First-principles data

formula & space group & functional & hole effective mass m$_{h}$* harmonically averaged over directions [mₑ] \\
\hline
ferroelectric LiNbO3 & R3c & PBEsol & 1.838 \\